Simulation summary

crystal; symmetry; system; functional; remark; result
BiIn2IrO8; Cmmm; -; r²SCAN; -; "average vibrational frequency of the bismuth atoms 147 cm-1; average vibrational frequency of the indium atoms 172 cm-1; average vibrational frequency of the iridium atoms 206 cm-1; average vibrational frequency of the oxygen atoms 437 cm-1"
ZnGeO3; No. 15; -; r²SCAN; -; "averaged Zn self-IFC 144 N/m; averaged Ge self-IFC 566 N/m; averaged O self-IFC 258 N/m"
Ti2Ir3In2; R-3m; -; r²SCAN; -; phonon energy ħω below which 50% of the resistivity ρ(77 K) arises 12 meV
Ca3Cu2Zn2As4; P-3m1; electrons; r2SCAN + spin-orbit coupling; The undoped crystal's own electrons and holes change the coefficient by 10 μV/K or more up to 10¹⁸ per cm³ at 300 K, up to 10¹⁹ at 600 K and up to 10²⁰ at 900 K, and the second set's often at heavier doping and lower temperature too. Those values, of which some even have their sign reversed, hang on the gap, and on giving electrons and holes the same relaxation time. r2SCAN usually makes a gap too narrow. HSE06 gives these bands a gap of 0.61 eV; "max. power factor/τ (T = 300 K) 13 ×10¹⁰ W/(m K² s); max. power factor/τ (T = 600 K) 43 ×10¹⁰ W/(m K² s); max. power factor/τ (T = 900 K) 77 ×10¹⁰ W/(m K² s)"